Computed values

CdCuCsSeS in No. 12 / r2SCAN (remark: doubtful: the cell and its end members may not have kept one structure) / ΔH_mix relative to CsCuCdSe2 (Cmme) and CsCuCdS2 (Cmme) 2.858 meV per atom
Cs2Cu2Cd2Se3S in Cm / vdW-DF2 (remark: doubtful: the cell and its end members may not have kept one structure) / ΔH_mix relative to CsCuCdSe2 (Cmme) and CsCuCdS2 (Cmme) 1.836 meV per atom